- an adatom of Cl on free-standing monolayer WS2 (2H) under 4% biaxial tension: HSE06 (remark: such sites, shapes and spins missed their lab check) Cl height above the top atomic layer in charge state 0 2.45 Å, Bader charge of Cl for the defect in charge state 0 -0.32 e, net spin polarization N_↑ − N_↓ in the -1 charge state 0.0 μ_B, nearest-neighbor Cl–S distance in charge state -1 3.06 Å, Cl height above the top atomic layer in charge state -1 2.42 Å, Bader charge of Cl for the defect in charge state -1 -0.73 e